TASK on r²SCAN geometries gives the inclusion of four hexagonally stacked layers on (111) in GaAs in F-43m (both faces together, repeated every 52 Å) (remark: not checked against measurements; a shift away from the gap comes only from the repetition) a computed bandgap narrowing of 0.024 eV, a valence band maximum relative to that of the perfect crystal of 0.041 eV and an E_CBM − E_CBM(perfect crystal) of 0.016 eV.
HSE06 hybrid DFT predicts that Cl in an interstitial position (Cl_i) in ceria (CeO2) (remark: a lower state may be missing; r2SCAN misplaces the host's 4f levels; an unsure finite-size correction; the host's gap may be too narrow; this method missed its lab check) has a (5+/3+) charge transition level above the VBM of 0.76 eV and a (5+/3+) charge transition level below the CBM of 2.87 eV.
r²SCAN+rVV10 predicts that the etch step (*O)Si(OH)3 + H2O(g) + H2O(g) → *OH + H2O(g) + Si(OH)4(g) (H2O breaking the last Si-O back bond, with a second H2O as the proton's relay; once the site has reacted with 1 H2O) on OH-terminated α-quartz SiO2(0001) (geminal silanols, 9.7 OH/nm²) (1.44 nm² surface cell) has a ZPE(TS) − ZPE(adsorbed reactant) of -0.04 eV, a zero-point energy correction to the TS energy with respect to the isolated reactants of 0.18 eV, a ΔE_ZPE (coadsorption of both molecules, before reaction) of 0.22 eV and a ΔE_ZPE (separated reactants → separated products) of 0.01 eV.
scalar-relativistic PBE0 predicts that the Rb–Pt pair (neutral atoms, isolated) (zero of energy at infinitely separated atoms, lowest electronic state obtained) (remark: not checked against measurements; lacks spin-orbit coupling, which matters here) has an interaction energy at a separation of 1.8 Å of 3.715 eV, an interaction energy at a separation of 2 Å of 0.054 eV and an interaction energy at a separation of 2.2 Å of -1.279 eV.
a collision-limit estimate on CCSD(T)//PBE0-D3(BJ) predicts that the gas-phase reaction GeF2Cl2 → GeFCl2 + F (remark: not checked against measurements) has a log10 of the upper-bound first-order rate constant (s⁻¹) in the high-pressure limit at 200 °C of -38.7, a log10 of the upper-bound first-order rate constant (s⁻¹) in the high-pressure limit at 300 °C of -28.9 and a log10 of the upper-bound first-order rate constant (s⁻¹) in the high-pressure limit at 400 °C of -22.0.
transition-state theory on r²SCAN+rVV10 predicts that the reaction H* + H* → H2(g) (recombinative desorption) at the two atoms of one dimer (Si-H and Si-H) on H-covered Si(001)-2×1, with one As atom in the nearest like top site that isn't bonded to the site (no H on As, 2.36 nm² cell) (remark: this method missed its lab check on barriers) has a log10 of the rate constant in s⁻¹ at 400 °C of -6.2, a log10 of the rate constant in s⁻¹ at 600 °C of -1.7, a log10 of the rate constant in s⁻¹ at 800 °C of 1.2 and a log10 of the rate constant in s⁻¹ at 1000 °C of 3.1.
r²SCAN+rVV10 gives Ti-substituted Pca2₁ HfO2, 12.5% of cation sites (film orientation (111), biaxial strain 0%, alloy model: one Hf28Ti4O64 SQS, domain state: single, tensor axes: 1 = long axis, 3 = P direction from the fluorite reference) (remark: not checked against measurements) an elastic constant C44 of 93 GPa, an elastic constant C55 of 87 GPa and an elastic constant C66 of 134 GPa.
r²SCAN on HSE06 geometries gives a vacancy of Si next to interstitial H in zinc-blende SiGe in F-43m (an ordered alloy, charge 0, spin 1/2, about Cs symmetry, nucleus: Ge with 3 Si at 2.39 to 2.40 Å, with the most spin) an integrated spin magnetization in the atom's Voronoi volume of 0.402 electrons.
r²SCAN+rVV10 predicts that a free-standing (210) film of 2 cation layers cut from brookite (Pbca) TiO2 (indexed on a 9.2 × 5.4 × 5.1 Å cell, bare) (remark: this method missed its lab check) has a Δd_1,2/d_bulk (cation layers counted from the surface, average of both surfaces) of -0.4 %.
transition-state theory on r²SCAN+rVV10 predicts that the reaction Hacac → acac* + H* (by O-H scission; Hacac = acetylacetone (enol)) on Cu2O(100) with 5.6 bridging OH per 100 Å² (model for the native oxide on copper) (10 Pa gas pressure, 1.43 nm² cell) (remark: this method missed its lab check on sticking probabilities; the product can fall back, so it assumes a further step that takes 1 s; with estimated vibrations) has a log10(net TOF / s⁻¹) at 150 °C, without competing reactions of -2.1, a log10(net TOF / s⁻¹) at 250 °C, without competing reactions of -4.3, a log10(net TOF / s⁻¹) at 350 °C, without competing reactions of -5.8 and a log10(net TOF / s⁻¹) at 450 °C, without competing reactions of -6.8.
RPBE//rev-vdW-DF2 predicts that the reaction 3 Ir(CH2CHCH2)3(g) + 10 SiH3Cl(g) → Ir3Si5(s) + 9 CH3CHCH2(g) + 5 SiCl2(g) + 21/2 H2(g) (remark: this method missed its lab check, putting depositions too far uphill) has a reaction energy without zero-point or thermal corrections of -6.34 eV, a free energy of reaction, ΔGr, at 200 °C and a partial pressure of 1 bar for each gas of -14.41 eV, a free energy of reaction, ΔGr, at 300 °C and a partial pressure of 1 bar for each gas of -16.06 eV and a free energy of reaction, ΔGr, at 400 °C and a partial pressure of 1 bar for each gas of -17.71 eV.
HISS gives an interstitial H2O (molecular or as 2 OH) in a-In-Ga-Zn-O with In:Ga:Zn = 10:1:1 (at a site beside a void where it rests at charge 0 as two hydroxyls, with O bonded to Zn at 2.11 Å, In at 2.16 Å, In at 2.26 Å, and O bonded to Zn at 2.10 Å, In at 2.14 Å, In at 2.39 Å, Fermi level at the conduction band minimum, against water vapour) (remark: a learned potential made the glass; not checked against measurements, and a related check on crystals missed; without dispersion; one site in one model) a charged-state formation energy (q = 0) of -1.13 eV.
ωB97X-D3(BJ) predicts that gaseous VCl3(NCO) (name: trichloro(isocyanato)vanadium) has a zero-point energy correction of 0.482 eV, a lowest harmonic vibrational frequency of 30 cm-1 and a harmonic wavenumber of the highest-frequency mode of 2316 cm-1.
rev-vdW-DF2 predicts that the band of the bend of OH bonded to two Al (the 2nd highest in wavenumber of 3 such; 2 modes per cell) at the reacting site before the step O-H* + HfI4 → O-HfI3* + HI on hydroxyl-covered (0001) face of alpha-Al2O3 with 15.3 bridged OH groups/nm² (cell area 1.4 nm²) (remark: not checked against measurements; less sure, as it couples to atoms that were held) has an IIR per cell (E ⊥ surface) of 4.0 km/mol.
B3LYP-D4/C-PCM with no outer waters gives the aqueous species B(HO2)2(OH)2⁻ (tetrahedral, singlet, ligand bound by 2 O, protonated at O ×2; ligand, in any protonation state: peroxide) an O–H bond length of the H with the most positive partial charge of 0.974 Å, a ZPE of 175.8 kJ/mol and a CN(B) of 4.
RPBE predicts that body-centered cubic V (remark: not checked against measurements) has a specific Sharvin conductance, (001) plane of 2.15 ×10¹⁵ S/m², a specific Sharvin conductance, (110) plane of 2.07 ×10¹⁵ S/m², a specific Sharvin conductance, (111) plane of 2.07 ×10¹⁵ S/m² and a ⟨G/A⟩ in the ballistic limit, averaged over all plane normals of 2.09 ×10¹⁵ S/m².
r2SCAN meta-GGA predicts that Al-doped monoclinic HfO2 (P21/c) with Al on 12.5% of cation sites and charge-compensating vacancies on 3.12% of O sites (εxx = εyy = -2% referred to the polar phase's (001) plane, this phase's own lowest-energy orientation, one SQS realization, Hf28Al4O62) (remark: not checked against measurements) has a shortest pseudocubic lattice parameter of 4.883 Å, an intermediate pseudo-cubic cell parameter of 5.172 Å and a pseudocubic long-axis length of 5.269 Å.
harmonic transition-state theory on r²SCAN+rVV10//rev-vdW-DF2 gives loss of one I atom from adsorbed SiCl2I2 to the surface, forming SiCl2I* and I*, on Si-terminated MoSi2(112) in the tetragonal phase (remark: the same calculation in rev-vdW-DF2 missed its lab check on barriers) a log10 kb (s⁻¹ per site, unit coverages) at 300 °C of -2.5 and a log10 of the fraction of gas-phase collisions with the surface that lead to reaction at 300 °C of -0.1.
DD-PBE0 predicts that N-doped amorphous In-Ga-O (one N_O, In:Ga = 1:1) (on a threefold O site with In neighbors at 2.05, 2.06 and 2.09 Å in the pristine host, Fermi energy at the conduction band edge, with respect to ½N2 and ½O2) (remark: a learned potential made the glass; not checked against measurements, and a related check on crystals missed; a single hole may be bound too weakly; one site in one model) has a charged-state formation energy (q = 0) of 4.65 eV.
r²SCAN+rVV10 gives t-phase ZrO2 (P42/nmc) with 12.5% Y (cation-site basis) and 3.12% compensating O vacancies (O-site basis) (εxx = εyy = -2% referred to the polar phase's (111) plane, this phase's own lowest-energy orientation, one SQS realization, Zr28Y4O62) a volumetric mass density of 6.023 g cm⁻³ and an effective frequency of the polar lattice vibrations of 245 cm-1.
r²SCAN on PBEsol geometries predicts that disorder due to antisite defects in Ru2Si in No. 62 (long-range atomic order 0.74, ordered limit 1, random limit 0) has an estimated relative weight of Si states in the Fermi-level PDOS of 1 % and an estimated relative weight of Ru states in the Fermi-level PDOS of 99 %.
r2SCAN meta-GGA predicts that a Re-on-Si substitution (ReSi) in β-Si3N4 (charge -1, atom: N with 2 Si at 1.68 to 1.69 Å and 1 Re at 1.90 Å, 1.9 Å from the defect) has a ground-state partial charge on nitrogen from Bader analysis of -2.00 e and a N Bader charge variation ΔQ with respect to the perfect lattice of 0.31 e.
DFT (PBEsol) gives wurtzite AlN with Lu on 33.3% of the cation sites ((0001) film at -2% biaxial strain, one quasi-random Al32Lu16N48 cell, single domain) (remark: the same calculation in r2SCAN+rVV10 missed its lab check) a d33,f along the film normal of 6.56 pm/V.
PW6B95-D3(BJ)//ωB97X-D3(BJ) predicts that the gas-phase protolysis TiCl4 + (CH3)3CNH2 → Ti((CH3)3CNH)Cl3 + HCl (remark: the same calculation in ωB97M-V missed its lab check on transition metals' reaction enthalpies) has an enthalpy change of the reaction at 298 K of 35.9 kJ/mol.
HSE06 ΔSCF on r²SCAN geometries predicts that an O atom (neighbours Ga at 1.82 Å (which has 4 O), In at 2.14 Å (6 O), In at 2.22 Å (5 O), In at 2.62 Å (5 O); 2.41 Å from the defect) at an O vacancy holding one H (charge +1; as H on metal; the missing O was bonded to 2 In and 1 Ga; nearest metals Ga at 1.8 Å, In at 2.0 Å, In at 2.4 Å, Zn at 3.2 Å and Zn at 3.3 Å) in amorphous InGaZnO4 (cooled at 3 K/ps) (remark: not checked against measurements; a learned potential made the glass; without the cell's charged background, about 0.2 eV higher per unit of positive charge) has an O 1s XPS binding energy shift vs. the mean over O atoms in the defect-free film of 0.40 eV.
CCSD(T)//PBE0-D3(BJ) gives the gas-phase reaction PMe2(SiH3) → PMe2 + SiH3 a bond dissociation energy at 298 K (as an enthalpy) of 282.6 kJ/mol.
HSE06 hybrid DFT predicts that P on B's site in BN in F-43m (charge +1, 1 unpaired electron) has a d(P–N) for the 3 closest N atoms of 1.64 Å, a longitudinal force constant ΦL(P–N) for the 3 N atoms nearest to P of 24.4 eV/Å², a P–N distance (4th nearest N atom) of 1.74 Å and a P–N stretching force constant for the 4th nearest N atom of 10.5 eV/Å².
r²SCAN+rVV10 predicts that SiMe2(NMe2)2 adsorbed on hydroxylated wurtzite ZnO(10-10), with 3.0 terminal OH, 3.0 bridging OH and 3.0 H2O per nm² (adsorbed without dissociation, 0.75/nm²) has an O-H(surf)···N hydrogen bond length (shortest, H···N) of 1.80 Å, a largest change in d(Si–N) from the free to the adsorbed molecule of 0.033 Å and a largest change in d(C–N) from the free to the adsorbed molecule of 0.020 Å.
r2SCAN meta-GGA predicts that diffusion of interstitial W in 4H-SiC in No. 186 (path: the lowest for long-range travel within one plane, charge 0) (remark: a rival form or path lies close; not checked against measurements) has an energy barrier to migration with the cell volume changed hydrostatically by -1.5% of 3.068 eV, an energy barrier to migration with the cell volume changed hydrostatically by +1.5% of 2.806 eV, a migration barrier Em (ε_biaxial = -2%, (001) plane) of 2.770 eV, a migration barrier Em (ε_biaxial = +2%, (001) plane) of 3.005 eV, an activation energy for migration in the most favorable orientation, uniaxially stressed along [100] to -1% strain of 2.833 eV and an activation energy for migration in the most favorable orientation, uniaxially stressed along [100] to +1% strain of 2.883 eV.
PBEsol on rescaled r²SCAN geometries gives a free-standing 3.14 nm thick (100) film of IrAl in Pm-3m (21 atomic layers, both faces Al-terminated, 300 K, current along [010]) (remark: not checked against measurements) a conductance per unit width in the ballistic limit of 16.2 G₀/nm, an area-specific ballistic conductance G_bal/A of 0.401 ×10¹⁵ S/m², a ratio of ballistic conductance per cross-sectional area to that of the bulk of 1.17, an electrical conductivity normalized to the bulk value for the same constant relaxation time of 0.961 and a majority-spin fraction of the ballistic conductance of 54 %.
scalar-relativistic CCSD(T) gives the K–Co pair (neutral atoms, isolated) (zero of energy at infinitely separated atoms, lowest electronic state obtained) (remark: not checked against measurements) an interaction energy at a separation of 1.1 Å of 40.15 eV, an interaction energy at a separation of 1.2 Å of 25.64 eV, an interaction energy at a separation of 1.3 Å of 16.31 eV, an interaction energy at a separation of 1.4 Å of 10.52 eV, an interaction energy at a separation of 1.5 Å of 7.083 eV and an interaction energy at a separation of 1.6 Å of 4.805 eV.
PBEsol ΔSCF on r²SCAN+rVV10 geometries gives an F atom (bonded to W, and to Ru of the surface; F-W 2.14 Å, F-surface Ru 2.22 Å) of intact adsorbed WF6 on Ru(0001) (clean surface) (adsorbed at an areal density of 0.99/nm²) (remark: not checked against measurements) a F 1s binding energy plus the adsorbate-free surface's work function minus the 1s binding energy of F bonded to W in gaseous WF6 of -4.98 eV.